DFT results

crystal & system & theory & remark & difference between the polarities in the two interfaces' mean electron barrier (polarized up minus down) [eV] & energy difference between the polarities (polarized up minus down) [J/m²] \\
\hline
short-circuited Ru(0001)/Hf$_{0.5}$Zr$_{0.5}$O$_{2}$(111)/Ru(0001) capacitor with a polar Pca2_1 film & 6 cation planes thick, ordered alloy, hcp Ru strained to fit the film, abrupt single-domain model, polarization counted from cubic fluorite, with Y in place of all the outermost cations and 1/2 O removed for each outermost cation at its top interface & PBEsol on r²SCAN+rVV10 geometries & not checked against measurements & -0.32 & -0.14 \\